Relaxed structures from a DFT study of one Mg atom on free-standing monolayer 1H-MoTe2 with two Te vacancies, one in each face and as close as they can be

They can include metastable forms and reference structures, such as a clean host or a free molecule. Learned potentials proposed many of the starting structures, and made any amorphous part.

A slab (MgMo21Te40), relaxed in r2SCAN+rVV10:
62
Lattice="15.928 3.0653 0 -10.6187 12.2614 0 0 0 18" pbc="T T F"
Te 1.773 3.004 7.043
Te 12.463 3.025 7.035
Te 5.343 3.081 7.021
Te 8.883 3.069 7.05
Te 0.013 6.096 7.036
Te 7.103 6.162 7.048
Te -5.331 9.192 7.039
Te -0.024 12.245 7.038
Te -7.139 12.278 7.045
Te -3.558 12.259 7.046
Te 3.536 12.345 7.036
Te -1.637 2.823 7.113
Te -3.518 6.056 7.069
Te 3.556 6.131 7.053
Te 10.657 6.122 7.059
Te -1.782 9.169 7.051
Te 1.779 9.207 7.051
Te 5.31 9.252 7.054
Te 8.816 9.259 7.07
Te 6.926 12.485 7.113
Mo 1.589 0.92 8.776
Mo 5.286 1.058 8.824
Mo 14.351 3.649 8.849
Mo 0.079 4.059 8.843
Mo 3.572 4.053 8.825
Mo 7.103 4.103 8.835
Mo 10.671 4.072 8.844
Mo 12.452 7.048 8.849
Mo -1.751 7.113 8.84
Mo 1.768 7.148 8.837
Mo -5.297 7.154 8.845
Mo 5.323 7.181 8.842
Mo 8.869 7.176 8.847
Mo -3.562 10.207 8.836
Mo -0.011 10.211 8.84
Mo -7.071 10.278 8.842
Mo 3.542 10.268 8.845
Mo 7.028 10.321 8.849
Mo -1.781 13.275 8.839
Mo 1.738 13.264 8.851
Mo 5.028 13.661 8.856
Te -1.636 2.826 10.571
Te 1.776 2.964 10.6
Te 5.339 3.079 10.631
Te 8.875 3.067 10.628
Te -3.515 6.065 10.621
Te 0.017 6.103 10.64
Te 3.549 6.118 10.617
Te 10.648 6.12 10.635
Te 7.099 6.154 10.633
Te -5.326 9.198 10.64
Te -1.784 9.171 10.626
Te 1.774 9.203 10.629
Te 5.305 9.239 10.636
Te 8.822 9.254 10.623
Te -0.036 12.239 10.646
Te -7.171 12.302 10.594
Te -3.572 12.261 10.623
Te 6.936 12.485 10.576
Te 12.447 3.009 10.665
Te 3.516 12.336 10.669
Mg 0.145 0.11 10.979

A slab (MgMo21Te40), relaxed in r2SCAN+rVV10:
62
Lattice="15.928 3.0653 0 -10.6187 12.2614 0 0 0 18" pbc="T T F"
Te -1.7 3.029 7.033
Te 1.694 3.017 7.033
Te -3.535 6.119 7.049
Te 7.092 6.093 7.048
Te -0.002 6.159 7.037
Te -5.343 9.201 7.034
Te 1.778 9.214 7.045
Te 5.305 9.159 7.021
Te 0.01 12.284 7.041
Te 3.592 12.31 7.05
Te 7.031 12.286 7.041
Te 5.279 3.035 7.058
Te 8.917 3.062 7.07
Te 12.653 3.089 7.11
Te 3.524 6.097 7.05
Te 10.663 6.103 7.053
Te -1.785 9.221 7.05
Te 8.841 9.181 7.054
Te -7.358 12.265 7.113
Te -3.615 12.28 7.068
Mo 5.186 1.017 8.848
Mo 1.285 1.069 8.848
Mo 3.496 4.046 8.844
Mo -3.5 4.062 8.844
Mo -0.003 4.123 8.849
Mo 7.086 4.057 8.846
Mo 10.731 4.082 8.849
Mo 5.31 7.123 8.835
Mo 8.864 7.125 8.842
Mo -5.311 7.157 8.836
Mo -1.77 7.165 8.839
Mo 1.767 7.166 8.838
Mo -7.139 10.157 8.843
Mo -3.583 10.221 8.84
Mo 0.005 10.243 8.836
Mo 3.583 10.219 8.825
Mo 7.032 10.208 8.825
Mo -1.774 13.272 8.845
Mo 1.819 13.253 8.842
Mo 5.331 13.493 8.777
Mo 14.616 4.146 8.854
Te 5.282 3.042 10.634
Te 8.91 3.06 10.623
Te 12.649 3.082 10.578
Te -3.536 6.124 10.628
Te 3.526 6.104 10.626
Te 7.087 6.101 10.633
Te 10.656 6.115 10.636
Te -0.003 6.172 10.644
Te -5.338 9.194 10.641
Te -1.783 9.221 10.624
Te 1.786 9.224 10.623
Te 5.305 9.163 10.631
Te 8.833 9.194 10.615
Te -7.357 12.262 10.568
Te -3.61 12.273 10.62
Te 0.012 12.276 10.639
Te 3.626 12.324 10.59
Te 6.995 12.304 10.604
Te 1.687 3.038 10.664
Te -1.697 3.052 10.667
Mg 5.312 15.146 10.979

A slab (MgMo21Te40), relaxed in r2SCAN+rVV10:
62
Lattice="15.928 3.0653 0 -10.6187 12.2614 0 0 0 18" pbc="T T F"
Te -1.728 2.985 7.047
Te 12.468 3.078 7.044
Te -3.502 6.097 7.046
Te 0.041 6.095 7.04
Te 7.067 6.118 7.048
Te 10.616 6.134 7.021
Te -5.258 9.166 7.038
Te -7.123 12.199 7.036
Te -3.526 12.245 7.05
Te 0.051 12.271 7.036
Te 7.101 12.33 7.035
Te 1.678 2.802 7.116
Te 5.288 3.02 7.054
Te 8.869 3.061 7.054
Te 3.529 6.052 7.07
Te -1.714 9.181 7.05
Te 1.85 9.232 7.069
Te 5.325 9.216 7.059
Te 8.854 9.207 7.051
Te 3.71 12.478 7.113
Mo -0.03 4.047 8.843
Mo 14.366 3.958 8.776
Mo 7.075 4.067 8.842
Mo 10.662 4.114 8.825
Mo -5.27 7.13 8.839
Mo -1.723 7.12 8.836
Mo 1.788 7.142 8.845
Mo 5.306 7.141 8.847
Mo 8.85 7.146 8.835
Mo 12.395 7.096 8.825
Mo -3.502 10.194 8.84
Mo 0.051 10.235 8.84
Mo 3.624 10.305 8.849
Mo 7.092 10.255 8.845
Mo -5.325 13.242 8.845
Mo -1.737 13.264 8.836
Mo 1.781 13.346 8.844
Mo 1.612 0.57 8.859
Mo 3.505 3.972 8.85
Mo -7.021 10.182 8.851
Mo 5.616 13.652 8.85
Te 1.676 2.813 10.577
Te -1.733 2.946 10.594
Te 5.303 3.022 10.637
Te 8.884 3.061 10.615
Te 12.503 3.101 10.601
Te -3.497 6.085 10.623
Te 0.033 6.098 10.641
Te 3.531 6.06 10.624
Te 7.077 6.118 10.633
Te 10.619 6.132 10.631
Te -5.246 9.159 10.645
Te -1.715 9.179 10.625
Te 1.841 9.231 10.621
Te 5.33 9.209 10.635
Te 8.86 9.2 10.627
Te -3.52 12.243 10.629
Te 0.042 12.27 10.641
Te 3.706 12.476 10.572
Te -7.102 12.186 10.669
Te 7.124 12.325 10.666
Mg 15.784 3.124 10.979

A slab (MgMo21Te40), relaxed in r2SCAN+rVV10:
62
Lattice="15.928 3.0653 0 -10.6187 12.2614 0 0 0 18" pbc="T T F"
Te 12.266 2.926 7.081
Te 0.006 6.175 7.135
Te 3.567 6.334 7.106
Te -5.271 9.097 7.145
Te -3.46 12.146 7.08
Te 3.382 12.31 7.1
Te 8.79 3.042 7.207
Te 1.771 3.213 7.181
Te -3.501 5.972 7.232
Te 10.644 6.082 7.219
Te 7.076 6.166 7.22
Te -1.808 9.114 7.213
Te 1.743 9.23 7.216
Te 5.322 9.338 7.213
Te 8.808 9.263 7.236
Te -7.032 12.167 7.191
Te -0.098 12.197 7.184
Te -1.598 2.658 7.315
Te 5.232 3.019 7.292
Te 6.829 12.627 7.325
Mg 0.724 0.859 8.999
Mo 3.27 1.873 9
Mo 13.978 3.414 9
Mo 10.581 4.018 9
Mo 7.063 4.098 9
Mo 0.009 4.257 9
Mo 3.481 4.477 9
Mo 12.469 6.96 9
Mo -5.267 7.116 9
Mo -1.745 7.074 9
Mo 1.77 7.172 9
Mo 8.859 7.168 9
Mo 5.302 7.251 9
Mo -6.916 10.122 9
Mo -3.573 10.183 9
Mo -0.069 10.188 9
Mo 3.506 10.294 9
Mo 7.027 10.395 9
Mo -5.051 12.987 9
Mo -1.843 13.227 9
Mo 1.622 13.215 9
Mo 4.66 13.58 9
Te -1.598 2.658 10.684
Te 5.232 3.019 10.707
Te 6.829 12.627 10.675
Te 8.79 3.042 10.793
Te 1.771 3.212 10.819
Te -3.501 5.972 10.768
Te 10.644 6.082 10.781
Te 7.076 6.166 10.78
Te -1.808 9.114 10.787
Te 1.743 9.23 10.784
Te 5.322 9.338 10.787
Te 8.808 9.263 10.764
Te -7.032 12.167 10.809
Te -0.098 12.197 10.816
Te 12.266 2.926 10.919
Te 0.006 6.175 10.865
Te 3.567 6.334 10.894
Te -5.271 9.097 10.855
Te -3.46 12.146 10.92
Te 3.382 12.31 10.9

A slab (MgMo21Te40), relaxed in r2SCAN+rVV10:
62
Lattice="15.928 3.0653 0 -10.6187 12.2614 0 0 0 18" pbc="T T F"
Te 7.25 12.07 6.815
Te 1.664 3.164 6.862
Te -5.201 9.12 6.911
Te 5.246 3.013 6.992
Te -1.722 3.055 6.97
Te -3.52 6.08 7.023
Te 3.511 6.133 7.018
Te 7.065 6.076 7.048
Te -0.021 6.224 6.982
Te 8.892 9.077 6.983
Te 5.226 9.209 7.049
Te -7.448 12.21 6.986
Te -3.613 12.258 7.036
Te 8.919 3.024 7.108
Te 10.668 6.025 7.056
Te -1.737 9.252 7.064
Te 1.8 9.298 7.118
Te 0.067 12.299 7.152
Te 12.679 3.019 7.297
Te 3.988 12.626 7.827
Mo 6.34 14.071 8.421
Mo 1.261 1.331 8.711
Mo -6.982 10.032 8.686
Mo 3.469 4.045 8.773
Mo 7.032 4.015 8.821
Mo -0.031 4.19 8.788
Mo -5.309 7.133 8.782
Mo 5.282 7.142 8.824
Mo 8.88 7.089 8.826
Mo 12.416 7.101 8.829
Mo -1.781 7.169 8.813
Mo 1.738 7.159 8.82
Mo 7.09 10.072 8.757
Mo -3.596 10.197 8.812
Mo -5.499 13.234 8.753
Mo 10.705 4.075 8.912
Mo 14.661 4.331 8.872
Mo -0.003 10.245 8.923
Mo -1.83 13.226 8.88
Mo 3.543 10.182 9.006
Mo 1.652 13.219 9.138
Te -7.542 12.193 10.337
Te 6.974 12.249 10.377
Mg 4.586 14.218 10.497
Te 5.199 2.977 10.567
Te 8.836 3.039 10.636
Te 1.663 3.103 10.641
Te -3.553 6.114 10.592
Te 3.508 6.078 10.588
Te 7.062 6.066 10.596
Te -0.033 6.18 10.625
Te -5.34 9.155 10.619
Te -1.838 9.191 10.634
Te 8.866 9.157 10.596
Te -3.737 12.244 10.59
Te -1.695 3.139 10.686
Te 12.616 3.175 10.732
Te 10.644 6.119 10.658
Te 1.715 9.108 10.708
Te 5.362 9.132 10.673
Te -0.195 12.221 10.814
Te 3.215 11.991 11.185

A slab (MgMo21Te40), relaxed in r2SCAN+rVV10:
62
Lattice="15.928 3.0653 0 -10.6187 12.2614 0 0 0 18" pbc="T T F"
Te 1.717 3.256 7.044
Te 3.212 12.041 7.034
Te -5.286 9.146 7.131
Te -1.666 3.004 7.174
Te 5.271 3.071 7.214
Te 8.904 3.056 7.231
Te -3.574 6.064 7.219
Te 7.096 6.102 7.211
Te 10.671 6.056 7.2
Te -0.083 6.163 7.178
Te 3.526 6.155 7.215
Te 1.644 9.104 7.171
Te -1.844 9.192 7.208
Te 5.26 9.16 7.189
Te 8.814 9.169 7.225
Te -0.127 12.247 7.197
Te -3.665 12.264 7.209
Te 7.068 12.333 7.196
Te 12.737 3.04 7.329
Te -7.353 12.327 7.26
Mo 5.193 1.044 9.001
Mo 1.572 1.533 9.001
Mo 3.507 4.118 9.001
Mo 7.075 4.065 9.001
Mo 10.751 4.052 9
Mo -0.007 4.16 9
Mo 14.784 4.215 9
Mo -1.829 7.145 9
Mo 1.681 7.116 9
Mo 8.889 7.097 9.001
Mo 12.428 7.061 9
Mo -5.333 7.153 9.001
Mo 5.318 7.153 9.001
Mo 3.401 10.015 9
Mo -6.933 10.106 9.001
Mo -3.623 10.205 9
Mo -0.067 10.194 9
Mo 7 10.17 9.001
Mo -9.291 11.377 9
Mg 4.942 12.341 9
Mo 1.687 13.161 9
Mo -1.864 13.254 9
Te 12.738 3.04 10.672
Te -7.353 12.327 10.741
Te -1.666 3.004 10.826
Te 5.271 3.071 10.788
Te 8.904 3.056 10.77
Te -3.574 6.064 10.782
Te 7.096 6.102 10.79
Te 10.672 6.056 10.801
Te -0.083 6.163 10.823
Te 3.525 6.155 10.786
Te 1.644 9.104 10.83
Te -1.843 9.192 10.793
Te 5.259 9.16 10.812
Te 8.814 9.169 10.777
Te -0.127 12.246 10.804
Te -3.665 12.264 10.792
Te 7.067 12.333 10.805
Te -5.286 9.146 10.87
Te 1.716 3.256 10.957
Te 3.213 12.042 10.966
